Calculated properties

When bilayer WS₂ (0° twist, sliding from AbA BcB to AbA CaC) (under +4% biaxial strain, stacking listed bottom to top, anions in uppercase) is calculated with LDA (remark: not checked against measurements), the lattice constant set equal to that of the correspondingly strained monolayer is 3.256 Å, the change in the vacuum-to-vacuum electric potential difference, top minus bottom is 196.5 mV, the magnitude of ΔP_2D/2 on switching (out-of-plane dipole per unit area) is 0.870 pC/m, the E_barrier for interlayer sliding is 20.41 meV per unit cell, the sliding energy barrier per unit area is 2.223 meV Å⁻² and the peak interlayer shear stress τ_max is 606 MPa.
We ran LDA on bilayer MoSe₂ (0° twist, sliding from AbA BcB to AbA CaC) (8 GPa out-of-plane compression, bottom-to-top site notation, anions capitalized) (remark: not checked against measurements) and found that its lattice constant (fixed at the monolayer value) is 3.244 Å, its change in the vacuum-to-vacuum electric potential difference, top minus bottom is 281.0 mV, its magnitude of ΔP_2D/2 on switching (out-of-plane dipole per unit area) is 1.244 pC/m, its E_barrier for interlayer sliding is 74.95 meV per unit cell, its sliding energy barrier per unit area is 8.223 meV Å⁻² and its peak interlayer shear stress τ_max is 2196 MPa.
When a 4-monolayer-thick WSe₂ film with AbA BcB CaC BcB stacking order (anion positions in capital letters, lowest atomic plane first) is calculated with r2SCAN+rVV10, the lattice constant (fixed at the monolayer value) is 3.303 Å, the potential step (top vacuum minus bottom vacuum) is -48.3 mV and the 2D polarization Pz (+z upward, normal to the layers) is -0.428 pC/m.
When a 5-layer stack of BN in Ab Bc Cb Bc Cb stacking (anion positions in capital letters, lowest atomic plane first) is calculated with rev-vdW-DF2 (remark: not checked against measurements), the lattice constant (fixed at the monolayer value) is 2.509 Å, the per-interface interlayer cohesive energy is 21.20 meV Å⁻², the potential step (top vacuum minus bottom vacuum) is 138.3 mV and the 2D polarization Pz (+z upward, normal to the layers) is 1.225 pC/m.
When bilayer MoS₂ (0° twist, sliding from AbA BcB to AbA CaC) (under +4% biaxial strain, stacking listed bottom to top, anions in uppercase) is calculated with optB86b-vdW (remark: not checked against measurements), the lattice constant set equal to that of the correspondingly strained monolayer is 3.288 Å, the change in the vacuum-to-vacuum electric potential difference, top minus bottom is 143.5 mV, the magnitude of ΔP_2D/2 on switching (out-of-plane dipole per unit area) is 0.635 pC/m, the C11 component of the monolayer's 2D stiffness tensor is 103.7 N/m and the C12 component of the monolayer's 2D stiffness tensor is 25.3 N/m.
When a 3-layer stack of α-In2Se3 (fourfold side down) in AbBcA BaAcB AbBcA stacking (anion positions in capital letters, lowest atomic plane first) is calculated with LDA (remark: not checked against measurements), the lattice constant (fixed at the monolayer value) is 3.982 Å.
We ran rev-vdW-DF2 on an AbA-BcB-CbC-stacked MoS₂/WS₂/MoS₂ heterotrilayer (bottom layer first) (stacking listed bottom to top, anions in uppercase, layers strained to a common in-plane lattice constant) (remark: not checked against measurements) and found that its lattice constant is 3.166 Å, its per-interface interlayer cohesive energy is 22.56 meV Å⁻², its potential step (top vacuum minus bottom vacuum) is -60.5 mV and its 2D polarization Pz (+z upward, normal to the layers) is -0.536 pC/m.
When the MoSe₂/MoSe₂/WSe₂ trilayer (bottom to top) with AbA CaC AbA stacking (stacking listed bottom to top, anions in uppercase, layers strained to a common in-plane lattice constant) is calculated with rev-vdW-DF2 (remark: not checked against measurements), the lattice constant is 3.296 Å, the per-interface interlayer cohesive energy is 22.51 meV Å⁻², the potential step (top vacuum minus bottom vacuum) is 42.1 mV and the 2D polarization Pz (+z upward, normal to the layers) is 0.373 pC/m.
We ran rev-vdW-DF2 on bilayer H-MoTe₂ at 0° twist with one layer sliding from the AbA BcB to the AbA CaC configuration (under +2% biaxial strain, stacking listed bottom to top, anions in uppercase) (remark: not checked against measurements) and found that its lattice constant set equal to that of the correspondingly strained monolayer is 3.593 Å, its change in the vacuum-to-vacuum electric potential difference, top minus bottom is 137.1 mV, its magnitude of ΔP_2D/2 on switching (out-of-plane dipole per unit area) is 0.607 pC/m, its C11 component of the monolayer's 2D stiffness tensor is 75.8 N/m and its C12 component of the monolayer's 2D stiffness tensor is 17.9 N/m.
We ran LDA on a 5-layer stack of InSe in AbbA BccB AbbA BccB AbbA stacking (sites lettered from the bottom, anions in capitals) (remark: not checked against measurements) and found that its lattice constant (fixed at the monolayer value) is 3.951 Å, its potential step (top vacuum minus bottom vacuum) is 0.0 mV and its 2D polarization Pz (+z upward, normal to the layers) is 0.000 pC/m.
We ran optB86b-vdW on a parallel PtS₂ (top)/HfS₂ (bottom) bilayer along the AbC AbC → AbC BcA sliding path (stacking listed bottom to top, anions in uppercase, layers strained to a common in-plane lattice constant) (remark: not checked against measurements) and found that its lattice constant is 3.576 Å, its change in the vacuum-to-vacuum electric potential difference, top minus bottom is 79.6 mV and its magnitude of ΔP_2D/2 on switching (out-of-plane dipole per unit area) is 0.352 pC/m.
When a 3-layer stack of MoSi2N4 in AbBcBbA BaAcAaB AbBcBbA stacking (anion positions in capital letters, lowest atomic plane first) is calculated with r2SCAN+rVV10, the lattice constant (fixed at the monolayer value) is 2.891 Å.